| Compound | Space group | Method | Bulk modulus [GPa] |
|---|---|---|---|
| Ga2AlN2P | Imm2 | WC | 136 |
| Ti4SiC3 | Pm-3m | HSE06 | 212 |
| SnPbSi2O8 | C2/m | PBEsol | 222 |
| Ti2TaGeSi5 | C2 | PBEsol | 164 |
| CdZnSn | P63mc | PBEsol | 56 |
| PtAg5 | P-62m | PBEsol | 139 |
| Tl3BiTe4 | I4/mmm | PET-OMat-S (machine-learned potential) | 29 |
| TiPSe | Immm | PET-OMat-S (machine-learned potential) | 101 |
| ZnCdAl2I8 | P1 | HSE06+D3(BJ) | 13 |
| Y2Mn2FeCoGe4 | C222 | PET-OMat-S (machine-learned potential) | 107 |
| TiCuAl2 | P4/mmm | HISS | 126 |
| CoFe7 | Fm-3m | PET-OMat-S (machine-learned potential) | 59 |
| Ta8Co3Si | P422 | SevenNet-l3i5 (machine-learned potential) | 206 |
| NaAgCd4Ga2Se8 | Pm | MACE-MPA-0+D3(BJ) (machine-learned potential) | 44 |
| LiZn2InSe4 | I-42m | HISS | 51 |
| PdSnSb | F-43m | N12 | 92 |
| HfFe4Pd | F-43m | PBEsol | 196 |
| ordered Ba0.5Ca0.5S2 | P2/c | MACE-MPA-0 (machine-learned potential) | 38 |
| YScPdCu | F-43m | PBEsol | 98 |
| Ni3AuIn4 | Im-3m | MACE-MPA-0 (machine-learned potential) | 105 |
| LaAlIn2O6 | R-3 | SevenNet-0 (machine-learned potential) | 123 |
| Sr2SeI2 | P-3m1 | rVV10 | 21 |
| SrMgZn2Al2 | P-3m1 | PBEsol | 52 |
| TaFe4Pd | F-43m | PBEsol | 230 |
| Sc2BiSe | R-3m | PET-MAD-S 1.6 (machine-learned potential) | 63 |
| Rb2CdF2Br2 | I4/mmm | SevenNet-0 (machine-learned potential) | 17 |
| HfZr2TaN4 | P3m1 | PET-OMat-S (machine-learned potential) | 262 |
| MgZnCd2S2Se2 | Pm | HSE06 | 57 |
| YZrPSe | R3m | PBEsol | 104 |
| CsSnH2Br | Cm | HSE06 | 9 |
| In4AuSb5 | I-4 | PET-MAD-S 1.6 (machine-learned potential) | 48 |
| LiAgCl2 | P-4m2 | AM05 | 27 |